Compound & Space group & Case & Theory & Remark & Result & expt. \\
\hline
hexagonal Co (cobalt) & P6$_3$/mmc & (11$\bar{2}$8)-oriented surface, non-reconstructed, misoriented from the (0001) plane & RPBE on rescaled PBEsol geometries & not checked against measurements & vacuum work function 4.19 eV & Co (phase not stated): work function = 5 eV (clean surface in vacuum) \\
gallium ad-atom on a free-standing GaTe sheet one layer thick & - & - & r2SCAN+rVV10 & not checked against measurements & binding energy of the free neutral atom to the sheet (positive if bound) 1.07 eV & - \\
gaseous CrOCl & - & name: chlorooxochromium & ωB97M-V//ωB97X-D3(BJ) & - & ΔE for anion relaxation from the neutral equilibrium structure -0.24 eV & - \\
pristine NiAl (110) facet & - & surface Ni atom (bonded to H, 6 Al and 4 Ni; 0.1 Å below the adsorbate-free surface's top heavy atom; one of 2 alike) beside reacted H2Se (split into Se (on Al and Ni) and 2 × H (on Ni)), coverage = 1.08/nm2 & RPBE ΔSCF on r2SCAN+rVV10 geometries & its lab check passed, but had no case like this; other products may be lower & BE(Ni 2p3/2) relative to the Fermi edge with single-line experimental calibration 852.72 eV; XPS chemical shift of Ni 2p3/2 from the substrate component -0.15 eV & - \\
oxygen interstitial defect in a-Ga-Zn-O, Ga/Zn = 5/1 & - & at a site where it rests at charge 0 as a peroxide ion, with O bonded to Ga at 1.90 Å, Ga at 2.23 Å, Zn at 2.36 Å, and O bonded to Ga at 1.96 Å, Ga at 2.08 Å & HSE06 (relaxed in HSE06) & a learned potential made the glass; not checked against measurements, and a related check on crystals missed; one site in one model & transition level ε(0/1-) measured down from the CBM 1.47 eV; transition level ε(1-/2-) measured down from the CBM 2.19 eV; transition level ε(0/2-) measured from the VBM 1.83 eV; transition level ε(0/1-) measured from the VBM 2.19 eV; transition level ε(1-/2-) measured from the VBM 1.47 eV & - \\
amorphous InGaZnO4 (cooled at 3 K/ps) & - & O atom (bonded to 2 In and 2 Ga; 2.99 Å from the defect) at an O vacancy (charge +2; the missing O was bonded to 3 In; nearest metals In at 2.3 Å, In at 2.6 Å, In at 2.7 Å, Ga at 2.8 Å and Ga at 3.1 Å) & r²SCAN & not checked against measurements; a learned potential made the glass; without the cell's charged background, about 0.2 eV higher per unit of positive charge; with the core hole its sign may differ & ΔE$_B$(O 1s, initial state) with respect to the pristine-film O average 0.20 eV; ΔE$_B$(O 1s, initial state) with respect to the same site in the defect-free cell 0.09 eV & - \\
AlN(0001) with 3/4 ML of F (1 ML = one per top-layer Al atom) & - & surface Al atom (bonded to 3 N and 2 F; 1.7 Å below the surface's top heavy atom; one of 3 alike) & r2SCAN ΔSCF on r2SCAN+rVV10 geometries & its lab check passed, but had no case like this; the slab has an unscreened polarization field & screening component of the substrate-referenced aluminum 2p3/2 binding-energy shift 0.28 eV & - \\
cubic boron phosphide & - & interstitial Cr (Cr$_\text{i}$) & HSE06 & a lower state may be missing; less sure for a partly filled d or f shell; this method missed its lab check & transition level ε(1+/0) measured from the VBM 0.78 eV; transition level ε(1+/0) measured down from the CBM 1.18 eV & - \\
electron-attachment-induced cleavage of vapor-phase SiOI into neutral SiI and the atomic oxygen anion & - & - & r2SCAN-D4//ωB97X-D3(BJ) & not checked against measurements & E$_{th}$ (thermochemical, 0 K) 4.34 eV & - \\
rocksalt-structured AlN with substitutional B at a cation fraction of 8.33% & - & cell and ions relaxed to zero stress, single Al$_{44}$B$_4$N$_{48}$ SQS cell & LDA & the same calculation in r2SCAN+rVV10 missed its lab check & E − E$_{wz}$ 283.6 meV per formula unit & - \\
SiCl$_2$* on Si-terminated IrSi(011) (setting with b < a < c) & - & - & detailed balance with unit sticking on optB88-vdW//rev-vdW-DF2 & the same calculation in rev-vdW-DF2 missed its lab check on binding energies; some starts fell apart, so it may be short-lived & log10(k$_{des}$/s⁻¹) at 200 °C -13.4; log10(k$_{des}$/s⁻¹) at 300 °C -8.2; log10(k$_{des}$/s⁻¹) at 400 °C -4.5 & - \\
clean Ru(0001) & - & inhibitor layer of acetylacetone (enol) (bound by Hacac → C5H7O2* + ½ H2), surface cell area 1.57 nm² & rev-vdW-DF2//r2SCAN+rVV10 & r2SCAN+rVV10 missed its lab check on layers' densities and losses & saturation density of molecules, until sites are exhausted or further molecules bind over 1.9 eV more weakly than the first 3.2 molecules per nm² & - \\
orthorhombic Si$_2$N$_2$O (disilicon dinitride oxide) & Cmc2$_1$ & Sn dopant on a Si site (Sn$_\text{Si}$), spin state with total moment 1 μB for defect charge -1 and 0 μB for defect charge -2 & DD-r2SCAN + one-dimensional multiphonon theory with HSE06 coupling & one charge is never the lowest (negative U); one vibration describes it poorly; such values missed their lab check badly, and real capture can be far faster & direct multiphonon-emission cross section for conduction-band electron capture at 300 K, q = -1 3.5e-19 cm² & - \\
reaction Al(C2H5)(acac)* → Al(C2H5)* + acac* on Al-terminated θ-CuAl2(001) & - & acac: acetylacetonate & harmonic transition-state theory on optB88-vdW//rev-vdW-DF2 & the same calculation in rev-vdW-DF2 missed its lab check on barriers; the surface itself rearranges; DFT didn't follow the whole path & log10 of the backward rate constant in site⁻¹ s⁻¹ at 300 °C and unit coverages 9.1 & - \\
CH$_3$C(CH$_2$)C(CH$_2$)CH$_2$ transfer from adsorbed Ru(CH$_3$C(CH$_2$)C(CH$_2$)CH$_2$)(CO)$_3$ to the Al-terminated RuAl(100) surface to leave adsorbed Ru(CO)$_3$ & - & - & rev-vdW-DF2 & this method puts whole depositions too far uphill & reaction energy at infinite separation of the adsorbed species -1.37 eV & - \\
c-CH$_2$CH$_2$CH$_2$CH$_2$CH$_2$CH$_2$/Ir(111) & - & - & RPBE//rev-vdW-DF2 & the same calculation in rev-vdW-DF2 missed its lab check & chemisorption or physisorption energy (negative if bound) 0.43 eV; formation energy with CH$_4$(g) and H$_2$(g) as reference states 5.15 eV & - \\
Zr(NMe2)4 adsorbed on hydroxylated monoclinic HfO2(-111), with 2.3 terminal OH, 2.3 bridging OH and 2.3 H2O per nm² & - & adsorbed as the whole molecule, 0.76 per square nanometre & ωB97M-V//r2SCAN+rVV10 & not checked against measurements; at best metastable, as a reacted form is lower in r2SCAN+rVV10 & E$_{slab}$+ads − E$_{slab}$ − E$_{ads}$,free -1.88 eV & - \\
neutral Cr atom interacting with a neutral Mo atom in vacuum & - & lowest-energy state found, with respect to the isolated atoms & scalar-relativistic LDA & not checked against measurements & V(r = 0.25 Å) 10297.0 eV; V(r = 0.3 Å) 6800.6 eV; V(r = 0.35 Å) 4528.7 eV; V(r = 0.4 Å) 3148.1 eV; V(r = 0.45 Å) 2258.7 eV; V(r = 0.5 Å) 1652.4 eV & - \\
hydroxylated monoclinic ZrO$_2$($\bar{1}$11) surface with a bridging OH density of 4.5 nm⁻² & - & reaction O-H* + SiCl4 → O-SiCl3* + HCl (first ligand exchange), 1.33 nm² supercell & ωB97M-V//r2SCAN+rVV10 & not checked against measurements & adsorption energy of the reactant before it reacts (negative values mean binding) -2.02 eV; reaction energy from separated reactants to separated products -1.24 eV; E(separated products, best site found) − E(separated reactants) -1.31 eV & - \\
m-phase HfO$_2$(001) on an amorphous SiO$_2$ layer & - & O atom (bonded to 1 H at 0.96 Å and 2 Hf at 2.09 to 2.11 Å; bonded to the added H; 0.3 Å into the monoclinic HfO2 from the interface) at interstitial H (charge +1; 0.4 Å into the amorphous SiO2 from the interface) in a stack & HSE06 ΔSCF & atoms' shifts narrowly missed their lab check; one small model of the interface & O 1s chemical shift relative to the same atom in the absence of the defect 2.89 eV & - \\
SiH2(NEt2)2 adsorbed on hydroxylated rutile SnO2(110), with 4.7 terminal OH and 4.7 bridging OH per nm² & - & coverage 0.58 per nm², reacted: SiC8H23N2 (with H from the surface, on O) & rev-vdW-DF2//r2SCAN+rVV10 & not checked against measurements; depends on the slab's thickness; other products may be lower & reactive chemisorption energy, gas-phase reference (negative = exothermic) -1.00 eV & - \\
bilayer of WSSe (S-W-Se from the bottom) on WSe2 in AbA AbA stacking & - & site letters run upward, cations lowercase and anions uppercase, layers constrained to equal in-plane lattice constants & r2SCAN+rVV10 & not checked against measurements & energy relative to AbA BcB stacking 73.21 meV per unit cell; d$_{int}$ (distance between the layers' facing atomic planes) 3.799 Å; potential step ΔV (upper minus lower vacuum) 669.5 mV & - \\
the aqueous cleavage of the Si-Cl bond of Si(OSiH3)3-Cl (a cluster model of SiO2 with leftover Cl) by OH⁻ & - & 3 further explicit waters, etchant at 1 mol/L, direct path with no adduct & r2SCAN-D4/SMD//B3LYP-D4 & this method missed its lab check & ΔG of the reactant complex vs. separated reactants (25 °C) 36.4 kJ/mol; free-energy barrier from the separated reactants for Si–O bond formation and Si–Cl bond cleavage at 25 °C 45.1 kJ/mol; ΔG of the product complex vs. separated reactants (25 °C) -101.8 kJ/mol & - \\
regular Hf-O bond near the interface of HfO2 on Si(001) & - & 1.7 Å into the amorphous HfO2 from interface 1, the upper (001) face of Si against HfO2, total charge 0, reaction: among the atoms of Hf-O + H2, a step that breaks Si-O and H-H and forms Si-H, O-Hf and O-H & HSE06 & one path at one site in one model; an end point may not be fully relaxed; the path dips below its start; not checked against measurements & IS energy referenced to the separated reactants, neutral site and gas-phase H$_2$ 0.36 eV & - \\
one Ni atom on free-standing monolayer 1H-NbS2 with one S vacancy in the upper face & - & - & RPBE on rev-vdW-DF2 geometries & not checked against measurements; a trap on the path costs more to leave & E$_b$(top→bottom) through the sheet, referenced to the landing site 1.36 eV; E$_b$(bottom→top) through the sheet, referenced to the landing site 1.93 eV & - \\
bixbyite indium oxide & - & interstitial Fe (Fe$_\text{i}$), defect conc. 1E20/cm3, q = +3, 5 unpaired e⁻, excl. free-carrier scattering & PBEsol (partly with r2SCAN force constants) + T-matrix and Boltzmann transport & the same calculation in r2SCAN missed its lab check on dopants that give free carriers; the defect's scattering is probably a little low; leaves out scattering by the defect's spin or reorientation; rough, as an atom is too loosely held to be harmonic & lattice thermal conductivity κ$_L$ at 300 K for a boundary mean free path of 20 nm 2.72 W/m-K; lattice thermal conductivity κ$_L$ at 300 K for a boundary mean free path of 100 nm 3.61 W/m-K; lattice thermal conductivity κ$_L$ at 300 K for a boundary mean free path of 1000 nm 4.65 W/m-K & - \\
gaseous SnEt3Cl & - & name: chlorotriethyltin & binary-encounter-Bethe (BEB) theory on Hartree-Fock orbitals with an ωB97M-V threshold & not checked against measurements & k$_{ion}$ (Maxwellian electrons, k$_{BT}$ = 2 eV) 5.9e-16 m³/s; k$_{ion}$ (Maxwellian electrons, k$_{BT}$ = 3 eV) 4.8e-15 m³/s; k$_{ion}$ (Maxwellian electrons, k$_{BT}$ = 5 eV) 3.1e-14 m³/s; k$_{ion}$ (Maxwellian electrons, k$_{BT}$ = 10 eV) 1.7e-13 m³/s & - \\
cubic yttrium oxide & - & Cl dopant on an O site (Cl$_\text{O}$) & DD-RSH-CAM & a lower state may be missing; this method missed its lab check on levels & FWHM at 300 K of the luminescence from hole capture by a centre of charge 0 0.67 eV & - \\
amorphous 1:4:1 indium-gallium-zinc oxide & - & O atom (bonded to 2 Ga and 1 Zn at 1.82 to 2.01 Å), quenched sample no. 2, free of defects & HSE06 on r2SCAN geometries & such values missed their lab check; a learned potential made the glass & C_Q(¹⁷O) 5.05 MHz & - \\
clean W(110) & - & dicarbonyl(methylcyclopentadienyl)(nitrosyl)molybdenum adsorbed on a full inhibitor layer of bis(dimethylamino)dimethylsilane (bound by SiMe2(NMe2)2 → SiC4H12N* + C2H6N*; 1.3 per nm²), less one molecule per cell,, surface cell area 1.48 nm² & r2SCAN+rVV10 & not checked against measurements & ΔE$_{ads}$ for the molecularly adsorbed state (negative = stable) -4.86 eV & - \\
rutile titanium dioxide & P4$_2$/mnm & H–H complex (H$_\text{i}$–H$_\text{i}$), charge 0, spin 1, about C1 symmetry, nucleus: O with 3 Ti at 1.87 to 2.02 Å, 2.02 Å from the atom with the most spin, mean of 2 alike & PBEsol on HSE06 geometries & the sign means little, as η is near 1 & ¹⁷O NQCC 0.93 MHz & - \\
the aqueous cleavage of the Ge-Sn bond of GeF3-SnH3 (a cluster model of GeSn) by HF & - & 3 further explicit waters, etchant at 1 mol/L, associative path & r2SCAN-D4/SMD//B3LYP-D4 & this method missed its lab check & ΔG of the reactant complex vs. separated reactants (25 °C) 31.0 kJ/mol; Gibbs free energy of the first intermediate (adduct) relative to the separated reactants at 25 °C 26.9 kJ/mol; G$_{rel}$ of the second TS (H transfer and Ge–F bond formation, 25 °C, zero at the isolated reactants) 61.7 kJ/mol; G$_{rel}$ of intermediate 2 (adduct, 25 °C, reference: reactants at infinite separation) 41.2 kJ/mol; Gibbs free energy change from the isolated reactants to transition state 3 (germanium–tin bond scission) at 25 °C 158.7 kJ/mol; relative free energy ΔG of the bond-cleaved intermediate Int3 bearing a new group on the centre at 25 °C (separated reactants taken as zero) 145.3 kJ/mol & - \\